According to PBEsol+SOC, tetragonal holmium nickel germanide HoNi2Ge2 (space group I4/mmm) (remark: not the ground state) has a DOS within ~0.2 eV of E_F of 1.311 states/eV per atom, a largest atomic spin magnetic moment of 3.467 μB and a largest single-atom μ_orb (magnitude) of 3.786 μB.

At the rVV10 level, the (11-20) surface of TaSnSe2 (space group P-6m2) (10.2 Å film) (remark: doubtful) shows a DOS within ~0.2 eV of E_F of 0.431 states/eV per atom.

According to DFT-PBEsol, a (10-10)-oriented film of La2Pd6Al intermetallic (approximately 10 Å thick, indexed in the ordered unit cell, with Lu on the outermost La sites) has a DOS within ~0.2 eV of E_F of 0.380 states/eV per atom.

According to DFT-HSE06, tetragonal ZrTi4Co intermetallic (space group P4/mmm) has a DOS within ~0.2 eV of E_F of 0.663 states/eV per atom, a spin polarization near the Fermi level of -3.21 % and a largest atomic spin magnetic moment of 1.524 μB.

According to GAM, tetragonal CaRuAsF (101) (space group P4/nmm) (10.8 Å thick layer) has a DOS within ~0.2 eV of E_F of 0.312 states/eV per atom.

According to DFT-PBEsol, the (001) surface of Ta (space group Im-3m) (8.2 Å film) has a DOS within ~0.2 eV of E_F of 0.807 states/eV per atom.

At the MS0 level, tetragonal zirconium tungsten oxide ZrWO4 (110) (space group I41/amd) (5.2 Å thick layer) shows a DOS within ~0.2 eV of E_F of 0.216 states/eV per atom.

At the MGGAC level, the (100) facet of tetragonal V5Cr4 intermetallic (space group I4/mmm) (8.7 Å thick layer) shows a DOS within ~0.2 eV of E_F of 1.091 states/eV per atom.

At the DFT-HSE06 level, the (100) surface of Ti2NbC2N (space group I4mm) (9.2 Å film) shows a DOS within ~0.2 eV of E_F of 0.261 states/eV per atom.

At the DFT-PBEsol level, the (10-11) facet of rhombohedral FePt4 intermetallic (space group R-3m) (4.7 Å thick layer) shows a DOS within ~0.2 eV of E_F of 1.179 states/eV per atom, a spin polarization near the Fermi level of -12.53 % and a largest atomic spin magnetic moment of 3.139 μB.

At the DFT-PBEsol level, the (110) facet of tetragonal Mn2NiAl3 intermetallic (space group P4/mmm) (3.9 Å thick layer) (remark: doubtful) shows a DOS within ~0.2 eV of E_F of 0.959 states/eV per atom and a spin polarization near the Fermi level of -33.91 %.

According to DFT-PBEsol, the (110) surface of Y3ScAl4 (space group P4/mmm) (4.9 Å film) has a DOS within ~0.2 eV of E_F of 0.725 states/eV per atom.